We ran r2SCAN+rVV10 on SbTe₅ (space group P2/m, no. 10) and found that its N(EF) with SOC is 0.46 per eV per atom.
We ran r2SCAN meta-GGA on Hf₄W₂C₃P₃ (space group C2/c, no. 15) and found that its N(EF) with SOC is 0.26 per eV per atom and its spin-orbit-corrected cohesive energy E_coh is 6.92 eV atom⁻¹.